Compound; Space group; Method; Result
Cr2S3; P21/m; DFT-r2SCAN; "rms displacement along one axis at 0 K (Cr) 0.042 Å; rms displacement along one axis at 0 K (S) 0.048 Å"
ZnSrOTe; P63mc; DFT-r2SCAN; "rms displacement along one axis at 0 K (Sr) 0.043 Å; rms displacement along one axis at 0 K (Zn) 0.048 Å; rms displacement along one axis at 0 K (O) 0.061 Å; rms displacement along one axis at 0 K (Te) 0.039 Å"
Mo6LaS8; R-3; DFT-r2SCAN; "rms displacement along one axis at 0 K (La) 0.042 Å; rms displacement along one axis at 0 K (Mo) 0.032 Å; rms displacement along one axis at 0 K (S) 0.048 Å"
AlLaSrO4; I4mm; DFT-r2SCAN; "rms displacement along one axis at 0 K (Sr) 0.036 Å; rms displacement along one axis at 0 K (La) 0.031 Å; rms displacement along one axis at 0 K (Al) 0.043 Å; rms displacement along one axis at 0 K (O) 0.056 Å"
Cu3Cs4F10; C2; DFT-r2SCAN; "rms displacement along one axis at 0 K (Cs) 0.047 Å; rms displacement along one axis at 0 K (Cu) 0.046 Å; rms displacement along one axis at 0 K (F) 0.071 Å"
antiperovskite Mn3ZnN; Pm-3m; DFT-r2SCAN; "rms displacement along one axis at 0 K (Mn) 0.042 Å; rms displacement along one axis at 0 K (Zn) 0.043 Å; rms displacement along one axis at 0 K (N) 0.050 Å"
T′-CuLa2O4; -; DFT-r2SCAN; "rms displacement along one axis at 0 K (La) 0.031 Å; rms displacement along one axis at 0 K (Cu) 0.040 Å; rms displacement along one axis at 0 K (O) 0.059 Å"
BaKPO4; Pnma; DFT-r2SCAN; "rms displacement along one axis at 0 K (K) 0.062 Å; rms displacement along one axis at 0 K (Ba) 0.037 Å; rms displacement along one axis at 0 K (P) 0.043 Å; rms displacement along one axis at 0 K (O) 0.065 Å"
LaSbO4; C2/c; DFT-r2SCAN; "rms displacement along one axis at 0 K (La) 0.032 Å; rms displacement along one axis at 0 K (Sb) 0.030 Å; rms displacement along one axis at 0 K (O) 0.056 Å"
CaNa2P2O7; P-1; DFT-r2SCAN; "rms displacement along one axis at 0 K (Na) 0.071 Å; rms displacement along one axis at 0 K (Ca) 0.049 Å; rms displacement along one axis at 0 K (P) 0.044 Å; rms displacement along one axis at 0 K (O) 0.063 Å"
BaO2; Pnma; DFT-r2SCAN; "rms displacement along one axis at 0 K (Ba) 0.037 Å; rms displacement along one axis at 0 K (O) 0.069 Å"
TaFeO4; P2/c; r²SCAN+U; "rms displacement along one axis at 0 K (Fe) 0.038 Å; rms displacement along one axis at 0 K (Ta) 0.027 Å; rms displacement along one axis at 0 K (O) 0.053 Å"
Au2Al; Pnma; DFT-r2SCAN; "rms displacement along one axis at 0 K (Au) 0.036 Å; rms displacement along one axis at 0 K (Al) 0.058 Å"
FeTlBr3; Pnma; r²SCAN+U+rVV10; "rms displacement along one axis at 0 K (Tl) 0.047 Å; rms displacement along one axis at 0 K (Fe) 0.052 Å; rms displacement along one axis at 0 K (Br) 0.049 Å"
BaZnSe2O6; P21/c; DFT-r2SCAN; "rms displacement along one axis at 0 K (Ba) 0.041 Å; rms displacement along one axis at 0 K (Zn) 0.048 Å; rms displacement along one axis at 0 K (Se) 0.043 Å; rms displacement along one axis at 0 K (O) 0.069 Å"
Ag2CdGeS4; Pna21; DFT-r2SCAN; "rms displacement along one axis at 0 K (Ag) 0.057 Å; rms displacement along one axis at 0 K (Cd) 0.048 Å; rms displacement along one axis at 0 K (Ge) 0.042 Å; rms displacement along one axis at 0 K (S) 0.055 Å"
Ni3Cs4F10; Cmce; r²SCAN+U; "rms displacement along one axis at 0 K (Cs) 0.046 Å; rms displacement along one axis at 0 K (Ni) 0.043 Å; rms displacement along one axis at 0 K (F) 0.068 Å"
CsSbO(OH)4; P-1; DFT-r2SCAN; "rms displacement along one axis at 0 K (Cs) 0.048 Å; rms displacement along one axis at 0 K (Sb) 0.038 Å; rms displacement along one axis at 0 K (O) 0.068 Å; rms displacement along one axis at 0 K (H) 0.136 Å"
GaInLa2O6; P21/c; DFT-r2SCAN; "rms displacement along one axis at 0 K (La) 0.034 Å; rms displacement along one axis at 0 K (In) 0.031 Å; rms displacement along one axis at 0 K (Ga) 0.036 Å; rms displacement along one axis at 0 K (O) 0.058 Å"
CuTmB5O10; Ibam; DFT-r2SCAN; "rms displacement along one axis at 0 K (Tm) 0.030 Å; rms displacement along one axis at 0 K (Cu) 0.041 Å; rms displacement along one axis at 0 K (B) 0.051 Å; rms displacement along one axis at 0 K (O) 0.056 Å"
ScCuS2; P3m1; DFT-r2SCAN; "rms displacement along one axis at 0 K (Cu) 0.051 Å; rms displacement along one axis at 0 K (Sc) 0.048 Å; rms displacement along one axis at 0 K (S) 0.049 Å"
ZrLiSe2; P-3m1; DFT-r2SCAN; "rms displacement along one axis at 0 K (Li) 0.103 Å; rms displacement along one axis at 0 K (Zr) 0.045 Å; rms displacement along one axis at 0 K (Se) 0.042 Å"
SnAuYS3; Pnma; DFT-r2SCAN; "rms displacement along one axis at 0 K (Y) 0.042 Å; rms displacement along one axis at 0 K (Au) 0.041 Å; rms displacement along one axis at 0 K (Sn) 0.044 Å; rms displacement along one axis at 0 K (S) 0.053 Å"
VAlO4; P-1; DFT-r2SCAN; "rms displacement along one axis at 0 K (Al) 0.044 Å; rms displacement along one axis at 0 K (V) 0.036 Å; rms displacement along one axis at 0 K (O) 0.057 Å"